First-principles data

- Rh₂PtSn₄ intermetallic [R-3m, rhombohedral]: r2SCAN plasma frequency 5.62 eV, rms Fermi velocity 8.24 ×10⁵ m/s, resistivity times mean free path 13.4 ×10⁻¹⁶ Ω m², lowest plasma frequency 3.67 eV, highest plasma frequency 6.37 eV, resistivity times mean free path along best axis 10.5 ×10⁻¹⁶ Ω m²